{"compound": "rhombohedral AlCr3FeMgO8", "space_group": "R3m", "system": "N_O center (next to 3 Cr and 1 Fe), 1 in 16", "method": "SCAN+rVV10", "remark": "not the ground state", "near-Fermi-level density of states (DOS, window half-width ≈ 0.4 eV) [states/eV per atom]": 0.198, "spin polarization P close to the Fermi level [%]": -95.58, "total spin moment per cell [μ_B]": 27, "highest spin moment of any atom [μ_B]": 3.911}
{"compound": "HfSeTe", "system": "2D sheet", "method": "GGA-PBEsol", "near-Fermi-level density of states (DOS, window half-width ≈ 0.4 eV) [states/eV per atom]": 0.200}
{"compound": "EuCuGa2", "space_group": "Cmcm", "method": "GGA-PBEsol", "near-Fermi-level density of states (DOS, window half-width ≈ 0.4 eV) [states/eV per atom]": 1.798, "spin polarization P close to the Fermi level [%]": 77.71, "shear modulus (VRH average) [GPa]": 32.04, "polycrystalline Young's modulus (Hill) [GPa]": 82.63, "frequency of the highest optical mode at Γ in the computed cell [1/cm]": 219.5, "highest spin moment of any atom [μ_B]": 6.735}
{"compound": "cubic Cu3MoSe4", "space_group": "P-43m", "system": "Cl_Se center, 1 in 16", "method": "r²SCAN", "near-Fermi-level density of states (DOS, window half-width ≈ 0.4 eV) [states/eV per atom]": 0.664}
{"compound": "LaY5PSb5", "space_group": "Cm", "method": "r²SCAN", "near-Fermi-level density of states (DOS, window half-width ≈ 0.4 eV) [states/eV per atom]": 0.129, "enthalpy of mixing ΔH_mix from the C2/m end members La6PSb5 and Y6PSb5 [meV per atom]": 6.346}
{"compound": "tetragonal Ga2FeRu4Mg", "space_group": "P4/mmm", "system": "neutral Mg_Ga center (8-fold site), 32-atom cell", "method": "optPBE-vdW", "remark": "not the ground state", "near-Fermi-level density of states (DOS, window half-width ≈ 0.4 eV) [states/eV per atom]": 0.848, "spin polarization P close to the Fermi level [%]": 7.45, "total spin moment per cell [μ_B]": 8.876, "highest spin moment of any atom [μ_B]": 2.236}
{"compound": "orthorhombic Al3Zn4MgCa2", "space_group": "C222", "method": "r²SCAN", "near-Fermi-level density of states (DOS, window half-width ≈ 0.4 eV) [states/eV per atom]": 0.401}
{"compound": "orthorhombic ReUB4", "space_group": "Cmmm", "system": "Nb_U center, 1 in 4", "method": "HSE06", "near-Fermi-level density of states (DOS, window half-width ≈ 0.4 eV) [states/eV per atom]": 0.337}
{"compound": "rhombohedral ZrYPSe", "space_group": "R3m", "method": "HSE06", "near-Fermi-level density of states (DOS, window half-width ≈ 0.4 eV) [states/eV per atom]": 0.253}
{"compound": "trigonal Al3Cu2PdZr3", "space_group": "P31m", "system": "neutral Cu_Al center, 27-atom cell", "method": "HSE06", "near-Fermi-level density of states (DOS, window half-width ≈ 0.4 eV) [states/eV per atom]": 0.518}
{"compound": "orthorhombic AlWO4", "space_group": "Cmmm", "system": "Re_W center, 1 in 4", "method": "N12", "remark": "doubtful: the cells may differ in a second way, such as a distortion that only some of them made, so their differences needn't come from the stated change", "near-Fermi-level density of states (DOS, window half-width ≈ 0.4 eV) [states/eV per atom]": 0.117, "spin polarization P close to the Fermi level [%]": 16.88, "highest spin moment of any atom [μ_B]": 0.569}
{"compound": "monoclinic Pd2LaF8", "space_group": "C2/m", "system": "Ni_Pd center, 1 in 6", "method": "GGA-PBEsol", "remark": "doubtful: the cells may be in different spin or electronic states, so their differences needn't come from the stated change", "near-Fermi-level density of states (DOS, window half-width ≈ 0.4 eV) [states/eV per atom]": 0.282}
{"compound": "cubic Mn4WTi", "space_group": "F-43m", "method": "r2SCAN+SOC", "near-Fermi-level density of states (DOS, window half-width ≈ 0.4 eV) [states/eV per atom]": 1.312}
{"compound": "hexagonal GaNi2Y", "space_group": "P63/mmc", "system": "neutral C_i center, 32-atom cell", "method": "GGA-PBEsol", "near-Fermi-level density of states (DOS, window half-width ≈ 0.4 eV) [states/eV per atom]": 0.605}
{"compound": "Co2ZrSi2", "space_group": "I4/mmm", "system": "Pd substituting for Co, 1 in 10", "method": "r²SCAN", "near-Fermi-level density of states (DOS, window half-width ≈ 0.4 eV) [states/eV per atom]": 0.515}
{"compound": "tetragonal Cu2LaMg6", "space_group": "P4/mmm", "system": "Au_Mg center (site 2 of 3), 1 in 24", "method": "LDA", "near-Fermi-level density of states (DOS, window half-width ≈ 0.4 eV) [states/eV per atom]": 0.551}